compound & symmetry & case & functional & remark & result \\
\hline
elementary step CHCHC(CC)CHCHCC* + O* → CCHC(CC)CHCHCC* + OH* on Ru(0001) & - & - & RPBE//rev-vdW-DF2 & - & activation energy E$_a$ (reference: reactants adsorbed separately) 1.36 eV \\
isolated neutral B–Cl diatomic system & - & minimum-energy electronic state among those found & scalar-relativistic r²SCAN & - & highest occupied molecular orbital (HOMO) energy at r = 1.3 Å -5.13 eV; highest occupied molecular orbital (HOMO) energy at r = 1.4 Å -5.40 eV \\
hexagonal BN & - & substitutional vanadium impurity at the B site & DD-RSH-CAM & less sure for a partly filled d or f shell; a charge may not be stable; this method missed its lab check & (2−/−) thermodynamic transition level above the valence band edge 6.45 eV; (2−/−) thermodynamic transition level below the conduction band edge 0.28 eV \\
amorphous InGaZnO$_4$ (a-InGaZnO$_4$) & - & Ga atom (neighbours O at 1.79, 1.83, 1.88 and 1.89 Å; nearest metal Ga at 3.08 Å; 4.19 Å from the defect) at interstitial H (charge 0; as H on metal; nearest metals Zn at 1.7 Å, Zn at 2.7 Å, Zn at 2.8 Å, Ga at 2.9 Å and Zn at 3.0 Å) & HSE06 on r²SCAN geometries & a learned potential made the glass; this form is never the stable one in HSE06 & l = 0 component of the spin population in the atom's PAW augmentation sphere 0.001 electrons; p-orbital spin population in the atom's PAW sphere 0.004 electrons; d component of the site-projected spin magnetisation (PAW sphere) 0.002 electrons \\
Si & - & substitutional Zn neighboring F in an interstitial position, charge +1, C1 symmetry, atom: the defect's F, with 1 Si and 1 Zn as neighbours & r²SCAN & a nearby empty level may soften the modes too much & ω$_E$ (stiffest axis, all other atoms clamped) 630 cm⁻¹; ν̃_E (intermediate-stiffness axis, all other atoms fixed) 125 cm⁻¹; Einstein-oscillator wavenumber ν̃_E for one atom vibrating along its axis of smallest force constant in an otherwise rigid lattice 100 cm⁻¹ \\
aqueous cleavage of the Si-Si bond of SiH2(OH)-SiH2BH3⁻ (a cluster model of boron-doped silicon) by water & - & 3 additional explicit water molecules, pure water, direct pathway without an adduct & DLPNO-CCSD(T)/CBS//B3LYP-D4 plus ωB97M-V/SMD solvation & this method missed its lab check & Gibbs energy change ΔG for forming the prereaction complex from the separated reactants at 25 °C 18.6 kJ mol⁻¹; ΔG$_{TS}$ vs. isolated reactants (Si–O formation + Si–Si scission + 4 H transfers, T = 25 °C) 185.0 kJ mol⁻¹; Gibbs free energy change from the separated reactants to the product complex at 25 °C -86.2 kJ mol⁻¹ \\
reaction of BCl3 with (CH3)2NNH2 to form BCl2NHN(CH3)2 and HCl in the gas phase & - & - & CCSD(T)//ωB97X-D3(BJ) & the same calculation in ωB97M-V missed its lab check on activation energies & enthalpy of the singlet transition state relative to the separated reactants at 298 K 13.3 kJ mol⁻¹ \\
elementary step Pt(CH$_3$)$_2$(CO)* → Pt(CH$_3$)$_2$* + CO* on Si-terminated PtSi(011) (b < a < c setting) & - & - & harmonic transition-state theory on r²SCAN+rVV10//rev-vdW-DF2 & the same calculation in rev-vdW-DF2 missed its lab check on barriers; a pose with a barely broken bond is lower & log10 k$_b$ (s⁻¹ per site, unit coverages) at 300 °C 8.7 \\
isolated neutral Al–Rb diatomic system & - & ΔE = E$_{pair}$ − ΣE_atom, lowest electronic state identified & scalar-relativistic Hartree-Fock & not checked against measurements & V(r = 0.5 Å) 1015.5 eV; V(r = 0.6 Å) 579.3 eV; V(r = 0.7 Å) 346.5 eV; V(r = 0.8 Å) 223.1 eV; V(r = 0.9 Å) 152.3 eV; V(r = 1 Å) 107.6 eV \\
interstitial F at the metastable form of the coincidence interface of IrAl(110) with O-terminated α-quartz SiO2(0001) & - & 1.27 nm² of interface per solute atom, surface cell ratio 10:6, relative rotation 0°, residual SiO$_2$ strain 1.4% / -0.6% & RPBE & not checked against measurements; an idealized interface, with no sites tried inside the SiO2; the partner has distorted; the clean interface may be only metastable & E$_{seg}$ at the most stable site, relative to a bulk IrAl interstitial site (negative = bound) -5.49 eV \\
monoclinic ZrO$_2$($\bar{1}$11), hydroxylated (4.5 bridging OH per nm²) & - & reaction O-H* + MoCl5 → O-MoCl4* + HCl at a full inhibitor layer of acetylacetone (enol) (bound by Hacac + OH* → C5H7O2* + H2O; 3.0 per nm²), less one molecule per cell,, in-plane cell area 1.33 nm² & HSE06-D3(BJ)//r²SCAN+rVV10 & not checked against measurements; the reference layer relaxed to a lower form & final-state energy with products adsorbed, relative to reactants at infinite separation -1.70 eV; reaction energy from the separated reactants to the separated products -1.71 eV \\
gaseous YOF & - & name: fluorooxoyttrium & binary-encounter-Bethe (BEB) theory on Hartree-Fock orbitals with an ωB97M-V threshold & not checked against measurements; Hartree-Fock's electronic state may differ from DFT's & k$_{iz}$ (Maxwellian, T$_e$ = 2 eV) 4.7e-16 m³/s; k$_{iz}$ (Maxwellian, T$_e$ = 3 eV) 2.9e-15 m³/s; k$_{iz}$ (Maxwellian, T$_e$ = 5 eV) 1.5e-14 m³/s; k$_{iz}$ (Maxwellian, T$_e$ = 10 eV) 6.2e-14 m³/s \\
O(2×1)/Mo(110) with threefold-hollow adsorption at θ_O = 0.5 & - & F atom (bonded to 2 Mo of the surface; F-surface Mo 2.09 to 2.12 Å; one of 2 alike) of reacted NF3 (split into N (on Mo) and 3 × F (on Mo)), areal coverage of 0.89 per square nanometer & r²SCAN ΔSCF on r²SCAN+rVV10 geometries & not checked against measurements; other products may be lower & F 1s core-electron binding energy shift (ΔCEBE) relative to F bound to N in an isolated NF$_3$ molecule once the adsorbate-free substrate's work function is added -5.91 eV; initial-state term of ΔE$_B$(F 1s) relative to F attached to N in NF$_3$ gas, after adding the work function Φ of the adsorbate-free surface -2.19 eV; core-hole screening part of the F 1s CLS relative to F bonded to N in an isolated NF$_3$ molecule, with the pre-adsorption surface work function added to the binding energy -3.72 eV \\
(10$\bar{1}$0) slab in vacuum with 6 cation layers cleaved from bulk wurtzite GaN (space group P6_3mc) & - & double-sided adsorption, 2 HF per side per (2×1) cell of 33 Å² & r²SCAN on r²SCAN+rVV10 geometries & not checked against measurements & surface energy (mean of both faces, relative to the crystal and free HF at 0 K) -0.80 J m⁻²; energy with respect to bulk wurtzite (P63mc) and gas-phase HF at 0 K -136.7 meV per cation; adsorption energy per HF relative to the bare film (negative if favorable) -2.754 eV \\
isolated neutral P–Co diatomic system & - & ΔE = E$_{pair}$ − ΣE_atom, lowest electronic state identified & scalar-relativistic CCSD(T) & not checked against measurements & V(r = 2 Å) -1.673 eV \\
non-crystalline In–Ga–Zn oxide with [In]:[Ga]:[Zn] = 1:4:1 & - & O atom (bonded to 1 In and 2 Ga; 3.11 Å from the defect) at an O vacancy (charge 0; the missing O was bonded to 1 In and 2 Ga; nearest metals Ga at 1.3 Å, Ga at 1.7 Å, In at 2.5 Å, Ga at 3.1 Å and Ga at 3.4 Å) & LAK on r²SCAN geometries & such values missed their lab check; a learned potential made the glass & NQCC C_Q for ¹⁷O 5.54 MHz \\
AlH(CH$_3$)Cl(ads) → Al(CH$_3$)Cl(ads) + H(ads) on Al-terminated Al$_3$Ta(110) & - & - & harmonic transition-state theory on RPBE//rev-vdW-DF2 & - & 200 °C forward rate constant, log10(k/s⁻¹) 7.3; 300 °C forward rate constant, log10(k/s⁻¹) 8.5; 400 °C forward rate constant, log10(k/s⁻¹) 9.4; log10 of the reactive sticking probability at 300 °C 0.0 \\
a (001) superlattice of rock-salt MgO and BeO & - & 5 and 1 cation planes in turn, stress-free, space group Pmc21, pseudocubic axes a ≤ b & LDA & not checked against measurements; functionals give different space groups & mean Mg polar displacement along the a axis 0.000 Å; average b-axis polar displacement of magnesium atoms 0.051 Å; average polar displacement of Mg along c 0.000 Å; ionic polarisation using formal charges 17.7 μC/cm2 \\
SnBr$_2$I⁺ formation from gas-phase SnBr$_3$I (e⁻ + SnBr$_3$I → SnBr$_2$I⁺ + Br + 2e⁻) & - & - & B2GP-PLYP-D3(BJ)//ωB97X-D3(BJ) & not checked against measurements & 0 K thermochemical limit for the reaction 10.91 eV \\
Hf(HBr)(NH$_2$)Br adsorbed on the Hf/N-terminated HfN(100) surface & - & - & rev-vdW-DF2 & the program warned about an electronic state & adsorbate Hf–N bond length 2.17 Å; adsorbate N–H bond length 1.03 Å \\
Al & Fm-3m & interstitial H, another low site, H next to 6 Al, 1.99 Å from the nearest ideal Al site & r²SCAN & rough, from a coarse k-mesh & relaxation volume 1.2 Å^3 \\
gas-phase dissociative electron attachment e⁻ + SnMe3F → SnMe3 + F⁻ & - & - & r²SCAN-D4//ωB97X-D3(BJ) & not checked against measurements & 0 K thermochemical limit for the reaction 2.00 eV \\
the aqueous cleavage of the Si-O bond of Si(OH)3-OZr(OH)3 (a cluster model of a silicate of Zr) by OH⁻ & - & 3 further explicit waters, etchant at 1 mol/L, associative path & ωB97M-V/SMD//B3LYP-D4 & this method missed its lab check; the change with temperature is unreliable; the metal has fewer neighbors than in many solids, so may react far more easily than its film; the metal may hold too few waters; forms with a further bridge, which can be much lower, were left out & ΔG‡(80 °C, largest rise from reactants or any earlier minimum) 76.5 kJ mol⁻¹; log10 of the per-bond transition state theory rate in s⁻¹ at 80 °C in 1 M etchant 1.6 \\
tetragonal MoSi$_2$ & I4/mmm, No. 139 & C11b phase, under uniaxial tensile stress along [001] & r²SCAN & past the first instability in r2SCAN & frequency of the softest non-translational phonon mode in a small supercell under 10% tensile strain (negative values denote imaginary modes) -0.71 THz; frequency of the softest non-translational phonon mode in a small supercell under 15% tensile strain (negative values denote imaginary modes) -4.15 THz \\
freestanding HfO$_2$ thin film with (111) surfaces and 5 cation layers derived from the cubic P$\bar{4}$3m structure & - & at -4.5% biaxial strain, bare, held to its symmetry & r²SCAN+rVV10 & not checked against measurements; keeps its phase only while its symmetry is held; the k-mesh can miss a band edge & surface ionization energy at the positive end of the polarization 7.71 eV; IP on the negative side of the polarization 7.33 eV; P+ surface electron affinity 2.95 eV; electron affinity E$_{vac}$ − E$_C$ on the side with negative bound polarization charge 2.57 eV; theoretical bandgap energy (counting any surface states) 4.76 eV \\
O$_2$_i molecule in a-In-Ga-Zn-O at an In:Ga:Zn atomic ratio of 2:3:1 & - & void-adjacent site where it sits as triplet O$_2$ in charge state 0, neither O bonded to a metal & HSE & a learned potential made the glass; not checked against measurements, and a related check on crystals missed; one site in one model; includes a lasting rearrangement of the glass & (2−/0) thermodynamic transition level below the conduction band edge 0.86 eV; (2−/−) thermodynamic transition level below the conduction band edge 0.88 eV \\
rutile-type TiO$_2$–GeO$_2$ superlattice with (001) interfaces & - & 2 cation layers alternating with 2, no applied stress, P$\bar{4}$21m space group & r²SCAN+rVV10 & not checked against measurements & mean titanium–ligand distance 1.951 Å; shortest nearest-neighbour bond length at Ti sites 1.948 Å; effective coordination number (ECN) of titanium 6; maximum deviation of titanium from its ideal crystallographic position 0.00 Å; mean germanium–ligand distance 1.897 Å; shortest nearest-neighbour bond length at Ge sites 1.886 Å \\
free-standing ($\bar{1}$11) slab of monoclinic (P21/c) ZrO$_2$ with 6 cation layers & - & clean surfaces, 2 Gd substituting for Zr and 1 O vacancy per 44 Å² cell, dopants in the surface cation layer & r²SCAN+rVV10 & this method missed its lab check & E$_{seg}$ relative to the slab center (negative favors segregation) -1.038 eV per Gd \\
CNH$_2$ adsorbed on the Al/Rh-terminated RhAl(110) surface & - & - & r²SCAN+rVV10//rev-vdW-DF2 & the same calculation in rev-vdW-DF2 missed its lab check & formation energy referenced to gas-phase CH$_4$, NH$_3$ and H$_2$ 1.61 eV \\
a-Si$_3$N$_4$ surface bearing 4.3 NH$_2$ groups and 4.3 NH groups per nm² & - & reaction RuO4 → RuO4* (in which the surface's Si-N bond parts) at a full inhibitor layer of octylphosphonic acid (bound by OctPO3H2 + NH2* → PC8H18O3* + NH3; 4.3 per nm²), less one molecule per cell,, surface cell area 1.16 nm², p = 10 Pa & transition-state theory on r²SCAN+rVV10 & not checked against measurements; a structure isn't fully relaxed; from a constrained structure, not a true saddle; its edge-sharing tetrahedra may be unusually reactive; its electronic state is in doubt; one patch of a glass that a learned potential made; other bonds change too; the reference layer relaxed to a lower form; the slab has a lower form; with estimated vibrations & base-10 logarithm of the Arrhenius A factor for reaction from the adsorbed precursor state in s⁻¹ at 250 °C 12.3; log10 k$_{fwd}$ (k$_{fwd}$ in s⁻¹, adsorbed reactant) at 250 °C -41.0 \\
gas-phase reaction SiMe3(NC4H8) + HF → SiMe2F(NC4H8) + CH4 & - & NC4H8: pyrrolidino & ωB97M(2)//PBE0-D3(BJ) & not checked against measurements; the barrier from the reactants' complex may be much higher & one-step enthalpic barrier at 298 K, measured from the isolated reactants 129.6 kJ mol⁻¹ \\
aqueous conversion of [RuF5(OH)]³⁻ (octahedral, doublet) to [RuF5(OH)]³⁻ (octahedral, quartet) & - & - & PBE0-D3(BJ)/SMD//B3LYP-D4 with no outer waters & not checked against measurements & ΔG° at 25 °C 62.8 kJ mol⁻¹ \\